Calculated properties

r2SCAN ΔSCF on r2SCAN+rVV10 geometries run on pristine Ir(111), C atom (bonded to 2 F and C, and to Ir of the surface; one of 2 alike) of intact adsorbed hexafluorobutadiene, adsorbed at an areal density of 0.98/nm² (remark: not checked against measurements) finished: core-level C 1s binding-energy shift (relative to C bonded to 2 F and C in gaseous C4F6, after adding the adsorbate-free surface's work function) = -3.35 eV, initial-state part of the C 1s shift (relative to C bonded to 2 F and C in gaseous C4F6, after adding the adsorbate-free surface's work function) = -0.42 eV, final-state (screening) part of the C 1s shift (relative to C bonded to 2 F and C in gaseous C4F6, after adding the adsorbate-free surface's work function) = -2.93 eV
PBEsol ΔSCF on r2SCAN+rVV10 geometries run on bare, unpassivated amorphous InGaZnO₄, C atom (in C2H6N; bonded to 3 H and N; one of 2 alike) of reacted Ti(NMe2)4 (split into C6H18N3Ti (on O and Zn) and C2H6N (on Ga)), adsorbed at an areal density of 0.86/nm² (remark: not checked against measurements; one small patch, and a learned potential made the glass; other products may be lower) finished: core-level C 1s binding-energy shift (relative to C bonded to 3 H and N in gaseous Ti(NMe2)4) = 0.19 eV
PBEsol ΔSCF on r2SCAN geometries run on alpha-aluminum oxide, C_O-Ge_Al pair, charge -1, atom: C with 1 Ge at 1.78 Å and 3 Al at 1.86 to 1.93 Å, part of the defect (remark: such values missed their lab check; less sure, as charge may have moved towards the hole) finished: core-level C 1s binding-energy shift (relative to C on Al's site at charge +1) = -11.57 eV
HSE06 ΔSCF on r2SCAN+rVV10 geometries run on HfO₂(1̄11) (monoclinic, clean surface), C atom (in C4H12NSi; bonded to 3 H and C; one of 3 alike) of reacted SiH2(NHtBu)2 (split into C4H12NSi (on Hf and O) and C4H10N (on Hf)), adsorbed at an areal density of 0.76/nm² (remark: not checked against measurements; other products may be lower) finished: core-level C 1s binding-energy shift (relative to C bonded to 3 H and C in gaseous SiH2(NHtBu)2) = 0.32 eV
RPBE ΔSCF on r2SCAN+rVV10 geometries run on pristine W(110), C atom (bonded to 3 C) of intact adsorbed Ru(EtCp)2, adsorbed at an areal density of 0.88/nm² (remark: not checked against measurements; partly dissociated, with a bond stretched by over 18%) finished: core-level C 1s binding-energy shift (relative to C bonded to 3 C and Ru in gaseous Ru(EtCp)2, after adding the adsorbate-free surface's work function) = -1.35 eV
PBEsol ΔSCF on r2SCAN+rVV10 geometries run on amorphous SiO₂ bearing 4.1 fluorine atoms per square nanometer, C atom (in C3H6O; bonded to 3 H and C; C-C 1.52 Å) of reacted acetone (inserted into a surface Si-O bond), adsorbed at an areal density of 0.69/nm² (remark: not checked against measurements; one small patch, and a learned potential made the glass; the surface is metastable, as it has a lower form; other products may be lower) finished: core-level C 1s binding-energy shift (relative to C bonded to 3 H and C in gaseous acetone) = -0.33 eV
HSE06 ΔSCF on r2SCAN+rVV10 geometries run on bare Si(100) in the p(2×2) buckled-dimer reconstruction, C atom (bonded to 3 H and Si; one of 3 alike) of intact adsorbed SiMe3Cl, adsorbed at an areal density of 0.85/nm² (remark: not checked against measurements; at best metastable, as a reacted form is lower) finished: core-level C 1s binding-energy shift (relative to C bonded to 3 H and Si in gaseous SiMe3Cl) = -0.30 eV
PBEsol ΔSCF on HSE06 geometries run on SiO₂/4H-SiC(112̄0), C atom (bonded to 4 Si at 1.85 to 1.92 Å; 3.1 Å from the defect's centre; 5.3 Å into the 4H-SiC from the interface) at a C vacancy (charge +2; 3.8 Å into the 4H-SiC from the interface) in a stack (remark: atoms' shifts narrowly missed their lab check; one small model of the interface) finished: core-level C 1s binding-energy shift (relative to the same atom without the defect) = 0.92 eV, initial-state part of the C 1s shift (relative to the same atom without the defect) = 1.06 eV, final-state (screening) part of the C 1s shift (relative to the same atom without the defect) = -0.14 eV
RPBE ΔSCF on r2SCAN+rVV10 geometries run on bare RuAl(110) surface, C atom (in C12H13Ru; bonded to H, 2 C and Ru; one of 5 alike) of reacted (benzene)(1,3-cyclohexadiene)ruthenium (split into C12H13Ru (on Al and Ru) and H (on Ru)), adsorbed at an areal density of 1.00/nm² (remark: not checked against measurements; other products may be lower) finished: core-level C 1s binding-energy shift (relative to C bonded to H, 2 C and Ru in gaseous Ru(C6H6)(chd), 1.42, 1.42 and 2.21 Å from its heavy neighbours, after adding the adsorbate-free surface's work function) = -1.32 eV
r2SCAN ΔSCF on r2SCAN+rVV10 geometries run on Ru(0001) with one hcp-bound O atom per four top-layer Ru atoms (2×2 periodicity), C atom (in C6H5S; bonded to H and 2 C, and to Ru of the surface; C-C 1.41 to 1.44 Å, C-surface Ru 2.36 Å) of reacted PhSH (split into C6H5S (on O and Ru) and H (on Ru)), adsorbed at an areal density of 0.99/nm² (remark: not checked against measurements; other products may be lower) finished: core-level C 1s binding-energy shift (relative to C bonded to H and 2 C in gaseous PhSH, 1.39 and 1.40 Å from its heavy neighbours, after adding the adsorbate-free surface's work function) = -0.69 eV, initial-state part of the C 1s shift (relative to C bonded to H and 2 C in gaseous PhSH, 1.39 and 1.40 Å from its heavy neighbours, after adding the adsorbate-free surface's work function) = 2.03 eV, final-state (screening) part of the C 1s shift (relative to C bonded to H and 2 C in gaseous PhSH, 1.39 and 1.40 Å from its heavy neighbours, after adding the adsorbate-free surface's work function) = -2.72 eV
RPBE ΔSCF on r2SCAN+rVV10 geometries run on Mo(110), with half a layer of O in threefold hollows (2×1), C atom (bonded to 3 H and O) of intact adsorbed SiMe3(OMe), coverage 0.89 per nm² (remark: not checked against measurements; at best metastable, as a reacted form is lower) finished: core-level C 1s binding-energy shift (relative to C bonded to 3 H and O in gaseous SiMe3(OMe), after adding the adsorbate-free surface's work function) = -1.00 eV
PBEsol ΔSCF on r2SCAN geometries run on 4H-silicon carbide, Nᵢ-Oᵢ pair, 4H polytype, charge -1, on the C site with 4 Si at 1.88 to 1.90 Å, atom: C with 1 N at 1.42 Å, 1 O at 1.44 Å and 2 Si at 1.83 Å, 1.4 Å from the defect (remark: such values missed their lab check) finished: core-level C 1s binding-energy shift (relative to the same site in the perfect crystal) = 1.69 eV, core-level C 1s binding-energy shift (relative to the mean over C's sites in the perfect crystal) = 1.66 eV
r2SCAN ΔSCF on r2SCAN+rVV10 geometries run on pristine Cu(111), C atom (in C2H5Zn; bonded to 3 H and C) of reacted ZnEt2 (split into C2H5Zn (on Cu) and C2H5 (on Cu)), adsorbed at an areal density of 0.67/nm² (remark: not checked against measurements; other products may be lower) finished: core-level C 1s binding-energy shift (relative to C bonded to 3 H and C in gaseous ZnEt2, after adding the adsorbate-free surface's work function) = -1.21 eV, initial-state part of the C 1s shift (relative to C bonded to 3 H and C in gaseous ZnEt2, after adding the adsorbate-free surface's work function) = 0.57 eV, final-state (screening) part of the C 1s shift (relative to C bonded to 3 H and C in gaseous ZnEt2, after adding the adsorbate-free surface's work function) = -1.78 eV